Simulation summary

Task: estimate the DFT-PBEsol result for MgSe₂O₅ [C2/c] (-1.2% uniaxial strain parallel to [001]).
Answer: lattice constant a 7.932 Å, lattice constant b 10.67 Å, lattice constant c 5.507 Å, density 4.144 g/cm³, mean distance to the nearest neighbour 1.758 Å and shortest distance from Mg to its first shell of neighbours 2.075 Å

Q: What does HSE06@PBE give for HfZrO₄ [Pc] (+1.5% equibiaxial strain in (001))?
A: The calculated band gap is 5.61 eV.

Q: What does DFT-PBEsol give for Sn2GeC2 [Imm2]?
A: The calculated band gap is 0.00 eV.

Task: estimate the PET-OMat-S (machine-learned potential) result for CSi₉ [Cm].
Answer: bulk modulus 98 GPa